First-principles data

Mn3GaN (Cmcm), (001) surface | r2SCAN meta-GGA | surface energy per unit area 1.54 J/m^2
BiSbS (P3m1, trigonal) | r²SCAN+rVV10 | enthalpy of formation -0.22 eV/atom
MoV2Se6 (P63/mmc, hexagonal) | r²SCAN+rVV10 | calculated band gap Eg 0.16 eV
Fe3MnCs4O8 (P-4, tetragonal) | HSE06 hybrid DFT | enthalpy of formation -1.71 eV/atom
RuSnBaO5 (R3m, rhombohedral) | r2SCAN meta-GGA | magnetization M 0.04 μB/atom
InOsO4 (P21/c) | HSE06 hybrid DFT | calculated band gap Eg 2.04 eV
L12 Co3Ti (Pm-3m, cubic) | r2SCAN meta-GGA | bulk modulus 201 GPa
BiSn (Fm-3m, cubic) | r²SCAN+rVV10 | volume 30.9 Å^3/atom
Ca3LaNi2Co2N4 (Cmm2) | DFT (PBEsol) | enthalpy of formation -0.77 eV/atom
BeLaAs2 (P4/nmm, tetragonal) | r2SCAN meta-GGA | volume 20.3 Å^3/atom
CaAgCu2Co2Ge2O12 (Pnnn) | r2SCAN meta-GGA | maximum atomic magnetic moment μ_max 0.59 Bohr magnetons | volume magnetization μ0M 0.06 T | magnetic energy difference ΔE = E_other − EFM (lowest-energy other order) 27 meV per magnetic atom
Cr2Se2S (C2/c, monoclinic) | r²SCAN+rVV10 | enthalpy of formation -0.90 eV/atom
Ti2CaSrO6 (Cmcm, orthorhombic) | HSE06 hybrid DFT | calculated band gap Eg 3.58 eV
Tc2Ta2Cu3LaO12 (Pn-3, cubic) | r²SCAN+U | maximum atomic magnetic moment μ_max 1.59 Bohr magnetons | volume magnetization μ0M 0.00 T | magnetic energy difference ΔE = E_other − EFM (lowest-energy other order) -59 meV per magnetic atom
NbBiSrO5 (Pca21, orthorhombic) | r2SCAN meta-GGA | enthalpy of formation -2.56 eV/atom
MoTi2As5 (C2/m, monoclinic) | r²SCAN+rVV10 | mass per unit volume 6.94 g/cc | E_compound − E_competing phases 31 meV atom⁻¹ | E_coh 4.53 eV/atom | total density of states (TDOS) at EF 0.22 per eV per atom
CdMgTe2 (P-421m, tetragonal) | r²SCAN+rVV10 | enthalpy of formation -0.69 eV/atom
ScY2O3N (R3m, rhombohedral) | r2SCAN meta-GGA | enthalpy of formation -3.27 eV/atom
MnLi12O7 (Pnma, orthorhombic) | r²SCAN+U | volume 8.7 Å^3/atom
BiHgLi (F-43m, cubic) | r²SCAN+rVV10 | volume 26.7 Å^3/atom
AlNiMn (I4mm, tetragonal) | r2SCAN meta-GGA | modulus of rigidity (G) 61 GPa | Young's modulus 158 GPa
TaZrSc2N5 (Cm, monoclinic) | r2SCAN meta-GGA | magnetization M 0.00 μB/atom
Ga2Rh2La(1 0 1) (P4/nmm, tetragonal) | r2SCAN meta-GGA | surface energy per unit area 1.42 J/m^2
Al11Ni12Si (P4/mmm, tetragonal) | r2SCAN meta-GGA | magnetization M 0.00 μB/atom
La3Ca2Ge5 (P-1, triclinic) | r2SCAN meta-GGA | enthalpy of formation -0.84 eV/atom
CoMn3P3 (P4/nmm, tetragonal) | r²SCAN+rVV10 | maximum atomic magnetic moment μ_max 3.50 Bohr magnetons | volume magnetization μ0M 0.00 T | abs((N_↑ − N_↓)/(N_↑ + N_↓)) at EF 0.00 % | magnetic energy difference ΔE = E_other − EFM (lowest-energy other order) -88 meV per magnetic atom
platinum(III) oxide (P-1, triclinic) | r2SCAN meta-GGA (remark: the magnetic order is undecided) | magnetization M 0.03 μB/atom
Al6Be2O11 (P-1, triclinic) | r2SCAN meta-GGA | mass per unit volume 3.75 g/cc | E_compound − E_competing phases 62 meV atom⁻¹ | E_coh 6.37 eV/atom
CoBiGeO5 (P21/c, monoclinic) | r²SCAN+U+rVV10 | volume 11.6 Å^3/atom
CrMnOF2 (P21, monoclinic) | r²SCAN+U | mass per unit volume 4.37 g/cc | E_compound − E_competing phases 87 meV atom⁻¹
In2TaO5 (Cc) | r2SCAN meta-GGA | enthalpy of formation -2.31 eV/atom
MnSrGeO5 (P212121, orthorhombic) | r²SCAN+U | enthalpy of formation -2.33 eV/atom